## cubic SrS(100)/L-Mg2NF(001), lattice match 2
r²SCAN+rVV10 results
W_sep: 0.593 J m⁻²
shortest interfacial contact distance: 2.64 Å
interfacial dipole: -0.492 eV

## Fm-3m KBr(110) on F-43m AgI(110), fit 2
r²SCAN+rVV10 results
W_sep: 0.388 J m⁻²
shortest interfacial contact distance: 2.70 Å
interfacial dipole: -1.38 eV

## α-Al(100)/orthorhombic Ba2PdF6(100)
r²SCAN+rVV10 results
remark: this method failed a lab check: work of separation
W_sep: 1.01 J m⁻²

## cubic K2PtCl6(111)/cubic Tl2PtCl6(111)
r²SCAN+rVV10 results
W_sep: 0.368 J m⁻²
shortest interfacial contact distance: 3.42 Å
interfacial dipole: -0.294 eV

## P-3m1 TiSe2(0001) on P63mc GaN(10-10)
r²SCAN+rVV10 results
remark: this method failed a lab check: work of separation
W_sep: 0.548 J m⁻²

## hexagonal CdS(10-10)/γ-Ca2GeO4(101)
r²SCAN+rVV10 results
W_sep: 1.01 J m⁻²
shortest interfacial contact distance: 2.21 Å
interfacial dipole: 2.73 eV

## cubic In2O3(110)/cubic BeSe(110)
r²SCAN+rVV10 results
W_sep: 2.09 J m⁻²
shortest interfacial contact distance: 1.55 Å
interfacial dipole: -1.69 eV

## hexagonal WSe2(0001)/rhombohedral MgAl2Se4(0001)
r²SCAN+rVV10 results
W_sep: 0.243 J m⁻²
shortest interfacial contact distance: 3.66 Å
interfacial dipole: 0.0651 eV

## cubic CaF2(110)/tetragonal CuGaS2(101), lattice match 2
r²SCAN+rVV10 results
W_sep: 0.531 J m⁻²
shortest interfacial contact distance: 1.85 Å
interfacial dipole: -1.81 eV

## F-43m CdSe(110) on F-43m SiC(110)
r²SCAN+rVV10 results
W_sep: 1.35 J m⁻²
shortest interfacial contact distance: 2.23 Å
interfacial dipole: -0.497 eV

## I4/mmm La2BiO2(101) on Fm-3m Cu(110), fit 2
r²SCAN+rVV10 results
W_sep: 1.51 J m⁻²
shortest interfacial contact distance: 2.10 Å
contact potential difference (CPD): -1.28 eV

## fcc Cu(110)/trigonal MgCl2(0001)
r²SCAN+rVV10 results
remark: this method failed a lab check: work of separation
W_sep: 0.289 J m⁻²

## α-Al(111)/face-centered cubic Pt(111)
r²SCAN+rVV10 results
W_sep: 5.39 J m⁻²
shortest interfacial contact distance: 2.53 Å
contact potential difference (CPD): -1.77 eV

## cubic BaZrO3(110)/β-SiB3(010)
r²SCAN+rVV10 results
W_sep: 1.96 J m⁻²
shortest interfacial contact distance: 1.68 Å
interfacial dipole: -1.29 eV

## I41/a SrWO4(001) on I-42d CaGeN2(001)
r²SCAN+rVV10 results
W_sep: 1.27 J m⁻²
shortest interfacial contact distance: 2.37 Å
interfacial dipole: -0.0368 eV

## Pnma BaCl2(001) on Pnma SrCaGe(001), fit 2
r²SCAN+rVV10 results
W_sep: 0.956 J m⁻²
shortest interfacial contact distance: 2.73 Å
interfacial dipole: -0.0900 eV